ScTi3N4 (space group Cmmm) by r2SCAN, for its lowest face => surface formation energy per unit area 1.45 J/m^2, Φ 2.55 eV
hexagonal Th7Te12 (space group P-6) by r2SCAN+rVV10 (remark: the magnetic order is undecided) => magnetic moment per atom 0.01 μB/atom